WCu4Al intermetallic (space group Cmmm); PBEsol; longitudinal sound speed in the polycrystalline material: 4.957 km/s; transverse sound velocity v_t of the polycrystalline aggregate: 2.280 km/s; Debye temperature derived from elastic moduli: 328.9 K
half-Heusler TiIrAs, P = 2 GPa; HISS; calculated energy band gap: 2.08 eV
TiAs (space group P63/mmc), +4.5% uniaxial strain along [11-20], other dimensions held; PBEsol+DMFT; maximum long-time d-shell magnetic moment in the paramagnetic phase: 0.131 Bohr magnetons; maximum equal-time d-shell moment: 1.618 Bohr magnetons; quasiparticle mass enhancement factor m*/m_b: 1.219
strontium rhodium gallium nitride (Sr2RhGaN) (space group P4/mmm); SevenNet-l3i5 (machine-learned potential); volume per atom: 22.9 Å³ per atom